Calculated properties

cobalt monosulfide (CoS) (space group P6<sub>3</sub>mc, #186) by r2SCAN+rVV10 → crystal density 4.28 g/cc, cohesive energy 4.50 eV atom⁻¹ [experimental value: CoS (P63/mmc): density 5.45 g/cm³ (sulfur-rich CoS1+x, x = 0.04-0.13), cohesive energy 4.1 eV per atom]
AuInGa<sub>2</sub>O<sub>6</sub> (gold indium gallium oxide) (space group Cm, #8) by DFT (r2SCAN) → crystal density 7.32 g/cc, E<sub>hull</sub> (compound itself excluded from the hull) 172 meV atom⁻¹, cohesive energy 4.24 eV atom⁻¹
Rb<sub>3</sub>Sb<sub>2</sub>I<sub>6</sub>Br<sub>3</sub> (space group P-3m1, #164) by r2SCAN+rVV10 → crystal density 4.30 g/cc, E<sub>hull</sub> (compound itself excluded from the hull) 23 meV atom⁻¹, cohesive energy 2.58 eV atom⁻¹
Cu<sub>3</sub>BeFe<sub>8</sub>O<sub>16</sub> (copper beryllium iron oxide) (space group C2, #5) by r2SCAN+U → crystal density 5.17 g/cc, E<sub>hull</sub> (compound itself excluded from the hull) 121 meV atom⁻¹
Ti2SnO6 (space group P21/c) by r2SCAN+rVV10 → crystal density 5.31 g/cc, E<sub>hull</sub> (compound itself excluded from the hull) 12 meV atom⁻¹, cohesive energy 6.27 eV atom⁻¹
Au<sub>4</sub>S (gold sulfide) (space group R-3m, #166) by r2SCAN+rVV10 → crystal density 13.67 g/cc, E<sub>hull</sub> (compound itself excluded from the hull) 73 meV atom⁻¹, cohesive energy 3.63 eV atom⁻¹
Co-Sn compound Co<sub>8</sub>Sn (space group R-3, #148) by DFT (r2SCAN) → crystal density 9.05 g/cc, E<sub>hull</sub> (compound itself excluded from the hull) 100 meV atom⁻¹, cohesive energy 4.46 eV atom⁻¹, total density of states (TDOS) at E<sub>F</sub> 0.90 per eV per atom
Cu2HfF8 (space group I422) by r2SCAN+U → crystal density 5.44 g/cc, E<sub>hull</sub> (compound itself excluded from the hull) 39 meV atom⁻¹
ScIn<sub>3</sub>O<sub>6</sub> (scandium indium oxide) (space group Pcca, #54) by DFT (r2SCAN) → crystal density 6.29 g/cc, E<sub>hull</sub> (compound itself excluded from the hull) 16 meV atom⁻¹, cohesive energy 5.16 eV atom⁻¹
nickel titanium (TiNi) (space group P31m, #157) by DFT (PBEsol) → crystal density 6.77 g/cc, E<sub>hull</sub> (compound itself excluded from the hull) 30 meV atom⁻¹, total density of states (TDOS) at E<sub>F</sub> 1.06 per eV per atom [experimental value: TiNi (austenite, Pm-3m): density 6.45 g/cm³]
rhombohedral AlS5ScZn2 (space group R3m) by optB86b-vdW → crystal density 3.34 g/cc, E<sub>hull</sub> (compound itself excluded from the hull) 95 meV atom⁻¹
LaHf<sub>3</sub>As<sub>4</sub> (lanthanum hafnium arsenide) (space group P6<sub>3</sub>/mmc, #194) by r2SCAN+rVV10 → crystal density 9.31 g/cc, E<sub>hull</sub> (compound itself excluded from the hull) 113 meV atom⁻¹, cohesive energy 5.79 eV atom⁻¹, total density of states (TDOS) at E<sub>F</sub> 0.37 per eV per atom